Simulation summary

antipolar orthorhombic (Pbca) HfO2 with Al on 6.25% of the cation sites, compensating vacancies on 1.56% of the O sites and uncompensated vacancies on 1.56% of the O sites, stress-free, one quasi-random Hf30Al2O62 cell / r2SCAN+rVV10 (remark: not checked against measurements) / pseudocubic lattice parameter, shortest axis 4.980 Å / pseudocubic lattice parameter b<sub>pc</sub>, with a<sub>pc</sub> ≤ b<sub>pc</sub> ≤ c<sub>pc</sub> 5.013 Å / largest pseudocubic lattice parameter 5.185 Å
wurtzite AlN with B on 20.8% of the cation sites, stress-free, one quasi-random Al38B10N48 cell / DFT (PBEsol) (remark: not checked against measurements) / unit-cell edge length a 3.002 Å / cell parameter c 4.817 Å
InGaZnO<sub>4</sub> in a low-density amorphous state at 5.53 g/cm³, O atom (bonded to 1 In and 2 Zn; 3.52 Å from the defect) at interstitial H (charge -1; as a hydroxyl; nearest metals Zn at 2.4 Å, Zn at 2.5 Å, Zn at 2.7 Å, In at 3.2 Å and Ga at 3.3 Å) / LAK on r2SCAN geometries (remark: such values missed their lab check; a learned potential made the glass; it may ionize in a larger cell; metals trap two of the electrons, and in HSE06 such forms are almost never as stable as charge +1; includes a lasting rearrangement of the glass) / nuclear quadrupole coupling constant C_Q of ¹⁷O 5.17 MHz
a free-standing (100) film of 2 cation layers cut from antipolar orthorhombic (Pbca) Hf0.5Zr0.5O2, indexed on a 10.0 × 5.2 × 5.1 Å cell, Hf and Zr in alternate planes, bare / r2SCAN+rVV10 (remark: this method missed its lab check) / cation interlayer relaxation Δd_1,2 vs. bulk (counted from the surface inward, top and bottom averaged) -7.0 %
oxygen vacancy close to the Si(001)–SiO<sub>2</sub> interface in structural model 3, 2-coordinated site (all Si) in amorphous SiO<sub>2</sub>, 5.6 Å away from interface 1 / HSE06 hybrid DFT (remark: one site in one model; one charge is only metastable; not converged with the cell's size; this method missed its lab check) / ε(+1/0) − E<sub>VBM</sub>, Si -1.68 eV / E<sub>c</sub> − E(+1/0), Si 2.81 eV / +1/0 trap level above the valence band edge of amorphous SiO<sub>2</sub> 2.09 eV / depth of the (+1/0) defect level below the conduction band edge of amorphous SiO<sub>2</sub> 5.38 eV
Sr(Hf) substitutional point defect at the 180° domain wall with (010) wall plane in FE orthorhombic Pca2_1 Hf<sub>0.5</sub>Zr<sub>0.5</sub>O<sub>2</sub>, opposite sign of tetragonal distortion in the two domains, no polar-layer offset, local Pbca structure, cations layered along [001], defect of charge -2 at fractional coordinates (0, 0, 0) of the paraelectric parent, wall area 53 Å² per defect / r2SCAN+rVV10 / distance from Sr to its nearest bonded neighbour at the lowest-energy domain-wall site 2.28 Å / Bader atomic charge of Sr in the minimum-energy configuration at the domain wall 1.58 e / shortest Sr bond length in the preferred domain 2.27 Å / q<sub>Bader</sub>(Sr) in the preferred domain 1.58 e
coincidence interface of Cu(111) with O-terminated α-quartz SiO2(0001), domain-matched at 4:1 surface unit cells, 0° twist, SiO<sub>2</sub> carrying strains of 2.8% and 2.8% / RPBE (remark: the same calculation in r2SCAN missed its lab check; an idealized interface; the bare oxygen-rich face may have a lower form; the clean interface may be only metastable) / W<sub>ad</sub> 2.77 J/m2 / W<sub>sep</sub>, each face keeping its interfacial atoms 3.13 J/m2
isolated neutral Se–Te atom pair, lowest-lying state found, measured from the free-atom dissociation limit / scalar-relativistic r2SCAN (remark: not checked against measurements) / interaction energy at a separation of 0.7 Å 873.1 eV / interaction energy at a separation of 0.8 Å 531.3 eV / interaction energy at a separation of 0.9 Å 326.4 eV / interaction energy at a separation of 1 Å 206.4 eV / interaction energy at a separation of 1.1 Å 134.4 eV / interaction energy at a separation of 1.2 Å 89.06 eV
MoOCl<sub>4</sub> on θ = 0.5 ML O (threefold hollows, 2×1) on Mo(110), coverage 0.89 per nm², reacted: split into MoOCl3 (on Mo and O) and Cl (on Mo), 1 Mo-Cl bond opened / r2SCAN+rVV10 (remark: not checked against measurements; other products may be lower) / energy of reactive adsorption from the gas phase, negative for exothermic adsorption -3.76 eV
Mo/Ta(110) (single adatom, 1.5% biaxial tensile strain) / DFT (PBEsol) (remark: the same calculation in r2SCAN+rVV10 missed its lab check on metal adatoms) / adsorption energy referenced to the isolated gas-phase atom (negative if bound) -5.926 eV
polar orthorhombic (Pca21) HfO2 with Ti on 12.5% of the cation sites, (001) film at -2% biaxial strain, one quasi-random Hf28Ti4O64 cell / DFT (PBEsol) (remark: not checked against measurements) / one third of the trace of the static dielectric tensor at fixed strain 23.8 / out-of-plane static dielectric constant at fixed strain 24.2 / average ion-clamped dielectric constant ε<sub>∞</sub> 5.47 / static k value along the long a-axis at fixed strain 21.7 / b-axis static k value at fixed strain 25.7 / κ along the polar axis c (static, fixed strain) 24.2
aqueous cleavage of the Zn-O bond of Zn(OH)(H2O)2-OIn(OH)2(H2O) (a cluster model of an oxide of In, Ga, Zn or Sn, such as IGZO or ITO) by oxalic acid, microsolvated by 3 extra waters, 1 mol/L etchant, metal binds the entering ligand first / r2SCAN-D4/SMD//B3LYP-D4 (remark: this method missed its lab check; no saddle was found, so a constrained structure stands in for it; includes the metal's uptake of water; the metal may hold too few waters; forms with a further bridge, which can be much lower, were left out) / ΔG(TS3, Zn–O cleavage) vs. separated reactants at 25 °C -64.5 kJ mol⁻¹
dissociation of adsorbed SiFI<sub>2</sub> into adsorbed SiFI and I on Si/Ti-terminated C54 TiSi<sub>2</sub>(131) (a < b < c setting) / harmonic transition-state theory on r2SCAN+rVV10//rev-vdW-DF2 (remark: the same calculation in rev-vdW-DF2 missed its lab check on barriers; the barrier may be far too high, as the path may not begin at the reactant's lowest pose) / log10(k<sub>f</sub>/s⁻¹) at 200 °C 9.0 / log10(k<sub>f</sub>/s⁻¹) at 300 °C 9.5 / log10(k<sub>f</sub>/s⁻¹) at 400 °C 9.9 / log10 of the reverse reaction rate per site in s⁻¹ at unit coverages and 300 °C 1.8
amorphous In-Ga-Zn-O (In:Ga:Zn = 1:1:2), O atom (bonded to 2 In, 1 Ga and 1 Zn at 1.86 to 2.23 Å), quenched, defect-free, sample ID 5 / HSE06 on r2SCAN geometries (remark: such values missed their lab check; a learned potential made the glass; the sign means little, as η is near 1) / nuclear quadrupole coupling constant C_Q of ¹⁷O 2.75 MHz
reaction BHCl(g) + e⁻ → BCl⁺(g) + H⁻(g) + e⁻ / CCSD(T)//ωB97X-D3(BJ) (remark: not checked against measurements) / reaction threshold energy from thermochemistry at 0 K 11.84 eV
5-atom platinum cluster on the (100) surface of copper, lowest-energy flat-lying configuration / r2SCAN+rVV10 / minimum Pt–Pt distance within the cluster 2.56 Å / minimum distance to surface Cu atoms 2.46 Å / net atomic charge summed over the cluster, Bader method -1.94 e / net spin magnetisation of the cluster by Hirshfeld partitioning 0.0 Bohr magnetons / adhesion energy relative to the free cluster frozen in its supported geometry (positive = bound) 17.35 eV
one Rh atom on free-standing monolayer 1H-MoS2 with a vacancy of one Mo and three of its S neighbours (cut from the upper face), where it lands from above / r2SCAN+rVV10 (remark: this method missed its lab check) / out-of-plane position relative to the sheet centre plane 0.02 Å
the reaction TiHBr3* → TiBr3* + H* on Al-terminated γ-TiAl(110) / harmonic transition-state theory on RPBE//rev-vdW-DF2 (remark: may include the slab's own magnetism) / log10(k<sub>f</sub>/s⁻¹) at 200 °C 9.1 / log10(k<sub>f</sub>/s⁻¹) at 300 °C 9.8 / log10(k<sub>f</sub>/s⁻¹) at 400 °C 10.3 / log10 of the reverse reaction rate per site in s⁻¹ at unit coverages and 300 °C 8.7
P21/c monoclinic phase of HfO<sub>2</sub> with Mg dopants at 9.38% of cation sites and charge-neutralizing O vacancies at 4.69% of sites, fully relaxed Hf<sub>29</sub>Mg<sub>3</sub>O<sub>61</sub> supercell, one special quasi-random structure / r2SCAN meta-GGA / one third of the trace of the static dielectric tensor at fixed strain 16.5 / minimum principal value of the static relative permittivity tensor at fixed strain 14.5 / intermediate principal value of the clamped static dielectric tensor 17.2 / highest principal component of the static clamped-strain permittivity 17.9
the gas-phase dissociative ionization e⁻ + CH2FCHF2 → CH2FCF2 + H⁺ + 2 e⁻, parent molecule: 1,1,2-trifluoroethane / r2SCAN-D4//ωB97X-D3(BJ) / reaction threshold energy from thermochemistry at 0 K 17.64 eV
tetragonal Al<sub>4</sub>Ca (space group I4/mmm), V<sub>Ca</sub> / PBEsol + dilute-defect thermodynamics (remark: the same calculation in r2SCAN missed its lab check on diffusion in compounds) / apparent defect formation energy at 300 °C, stoichiometric composition 0.62 eV / effective formation energy at 300 °C with 0.2 at.% excess Al 0.21 eV / effective formation energy at 300 °C with 0.2 at.% excess Ca 2.67 eV
alpha-Ge, Sb<sub>Ge</sub>, 1×10²⁰ cm⁻³ of defects in the +1 charge state, neglecting phonon-carrier scattering / PBEsol (partly with r2SCAN force constants) + T-matrix and Boltzmann transport (remark: the same calculation in r2SCAN missed its lab check on dopants that give free carriers; the host's gap nearly or wholly closes in this functional) / phonon thermal conductivity k<sub>ph</sub> at 300 K for a Casimir length of 20 nm 6.54 W m⁻¹ K⁻¹ / phonon thermal conductivity k<sub>ph</sub> at 300 K for a Casimir length of 100 nm 13.3 W m⁻¹ K⁻¹ / phonon thermal conductivity k<sub>ph</sub> at 300 K for a Casimir length of 1000 nm 23.9 W m⁻¹ K⁻¹
Cl at the CSL interface of Cu(111) with two graphene layers, one solute atom per 0.66 nm², matched at 12:13 surface cells, rotated by 16.1°, graphene strained by -1.5% and -1.5% / RPBE+D4 (remark: not checked against measurements; an idealized interface, with no sites tried inside the graphene) / segregation energy at the most stable site, relative to a substitutional site in bulk Cu (negative = favorable segregation) -2.36 eV
gaseous ZrI / PBE0-D3(BJ) (remark: spin-orbit coupling is treated only roughly) / molecular dipole 4.14 D / E(HOMO) -5.02 eV / calculated HOMO-LUMO energy gap 2.93 eV / E<sub>ZPE</sub> 1.3 kJ mol⁻¹ / S°_298 272 J/(mol K) / wavenumber of the strongest IR-active mode in the harmonic approximation 212 cm-1